DFT results

LDA predicts that a 2D form of Ga4In2Te3Se3 [Cm, #8] (number of layers: 1) (remark: doubtful) has a VBM depth below vacuum of 5.59 eV.
r2SCAN predicts that the (010) surface of PbCdSn2Te4 [C2/m] (6.6 Å film) has a VBM depth below vacuum of 4.48 eV.
LDA predicts that the (11-20) surface of In2Al3P3Sb2 [R3m] (6.2 Å film) has a VBM depth below vacuum of 5.21 eV.
r2SCAN predicts that the (100) eta-UO3 surface (film thickness 7.8 Å) has a VBM depth below vacuum of 7.62 eV.
TASK gives a 2D form of hafnium tin selenide Hf2SnSe6 [P-31m, #162] (4-layer stack) a VBM depth below vacuum of 6.22 eV.
HSE06 gives a (10-10) slab of magnesium cadmium zinc sulfide MgCd3Zn2S6 [P31m, #157] (film thickness 12.0 Å) a VBM depth below vacuum of 6.81 eV.
LDA gives the (100) SnBe2GeP4 surface [I-4, #82] (film thickness 13.2 Å) (remark: doubtful: the cells may differ in a second way, such as a distortion that only some of them made, so their differences needn't come from the stated change) a VBM depth below vacuum of 5.26 eV.
HSE06 predicts that the (100) Zn2Cd3S2Te3 surface [Imm2, #44] (film thickness 4.3 Å) has a VBM depth below vacuum of 5.56 eV.
HSE06+D3 gives a 2D form of indium sulfide In2S3 [Cmc21, #36] (2-layer stack) a VBM depth below vacuum of 7.29 eV.
HSE06 gives a (010) slab of potassium gold silver oxide K2AuAgO4 [Amm2, #38] (film thickness 8.6 Å) a VBM depth below vacuum of 4.82 eV.
AM05 predicts that a neutral F vacancy in a sheet of YFBr2 (36-atom cell) has a VBM depth below vacuum of 3.71 eV.
r2SCAN gives a (10-10) slab of calcium zinc oxide CaZnO2 [P3121, #152] (film thickness 6.3 Å) a VBM depth below vacuum of 4.90 eV.